DFT results

Ca4LaY3Te7S (#8), distant dopant pair; DFT (r2SCAN); lattice parameter a: 15.15 Å; b lattice parameter: 8.762 Å; lattice parameter c: 15.35 Å; d_min(S–S): 7.617 Å
SrMg2F6 (P-31m); HSE12; computed bandgap: 10.00 eV
InBiSe2 (10-10) surface (#166), 6.1 Å thick film; HISS+SOC; computed bandgap: 0.70 eV
Ca8Pt5Au (#82), point defect Cd_Ca (3-fold site), 1/16 substitution; r2SCAN+SOC; electronic density of states near the Fermi level (within about 0.4 eV): 0.404 states/eV per atom